Crystal, Symmetry, System, Method, Remark, D(E) averaged from about 0.4 eV below to about 0.4 eV above EF [states/eV per atom]
rhombohedral Sr₂Au₃Sb₃O₈, R32, fixed Ba₂Au₃Sb₃O₈ cell, PBE, -, 0.382
HfSi6C4Ge3, R3m, -, GFN1-xTB (tight binding), -, 0.300
hexagonal CaMg₄Y, P6̄m2, "+1.6% biaxial strain in (0001), no Poisson relaxation", r2SCAN, -, 0.727
Hf2WTaO8, Cmmm, -, PBEsol, doubtful, 0.500